DFT results

* pristine Si(100) in the p(2×2) asymmetric-dimer structure, band of the bend of CH bonded to two C and Hf (the 2nd highest in wavenumber of 6 such; one mode per cell) at the reacting site after the step HfCp(NMe2)3 → Hf(C5H5)(NMe2)2* + NMe2*, slab model with a cell area of 1.2 nm²: r2SCAN+rVV10 (remark: not checked against measurements; the product may have lower forms) infrared intensity I⊥ (per cell, field perpendicular to the surface plane) 0.0 km/mol
* In-Zn-O in the amorphous phase (In:Zn at. ratio 2:1), O atom (bonded to 4 In; 3.79 Å from the defect) at interstitial H (charge -1; as H on metal; nearest metals In at 1.8 Å, In at 2.1 Å, In at 2.4 Å, Zn at 3.0 Å and Zn at 3.1 Å): r²SCAN (remark: such values missed their lab check; a learned potential made the glass; usually not the lowest form at this charge) electric quadrupole coupling constant C_Q of the O-17 nucleus 1.86 MHz, asymmetry parameter of the nuclear quadrupole interaction 0.55